{"compound": "monoclinic HfO2", "space_group": "P21/c", "system": "C on O's site next to Ta on Hf's site, charge +3, on the O site with 3 Hf at 2.04 to 2.14 Å, atom: Ta with 6 O at 1.96 to 2.29 Å and 1 C at 2.03 Å, part of the defect", "method": "HSE06 ΔSCF on r2SCAN geometries", "remark": "such values missed their lab check, which had only other elements; the frozen core may make Ta's shifts 10 to 20% too large", "Ta 4f core-level shift with respect to Ta_Hf in the +1 charge state [eV]": -0.43}
{"compound": "amorphous HfO2 between TaN(001) electrodes with 4.8 more O per nm²", "system": "Ta atom (bonded to 5 N at 2.21 to 2.26 Å and 1 Ta at 2.87 Å; 3.0 Å from the defect's centre; 2.1 Å into the electrode from the electrode's outer plane) at O on N's site (0.9 Å outside the electrode's outer plane) in a stack", "method": "LAK ΔSCF on r2SCAN geometries", "remark": "atoms' shifts narrowly missed their lab check; one small model of the interface; the stack has a lower, rebuilt form", "change in the same atom's Ta 4f binding energy on introducing the defect [eV]": -0.22}
{"compound": "TaN(001)/a-Al₂O₃/TaN(001) MIM structure with 4.8 added oxygen atoms per nm²", "system": "Ta atom (bonded to 5 N at 2.05 to 2.18 Å; 2.2 Å from the defect's centre; in the electrode's outer plane) at an O vacancy (2.0 Å into the amorphous Al2O3 from the electrode's outer plane) in a stack", "method": "PBEsol ΔSCF on r2SCAN geometries", "remark": "atoms' shifts narrowly missed their lab check; one small model of the interface; the stack has a lower, rebuilt form; includes a wider rearrangement of the stack", "change in the same atom's Ta 4f binding energy on introducing the defect [eV]": -0.25, "Ta 4f binding-energy shift excluding final-state screening, vs. the same atom with no defect [eV]": -0.18, "final-state component of the Ta 4f CLS vs. the same atom in the defect-free cell [eV]": -0.07}
{"compound": "baddeleyite (ZrO₂)", "system": "complex of strontium substituting for zirconium and tantalum substituting for zirconium, charge -1, atom: Ta with 7 O at 1.91 to 2.25 Å, part of the defect", "method": "PBEsol ΔSCF on r2SCAN geometries", "remark": "such values missed their lab check, which had only other elements; the frozen core may make Ta's shifts 10 to 20% too large", "Ta 4f core-level shift with respect to Ta_Zr in the +1 charge state [eV]": -0.52}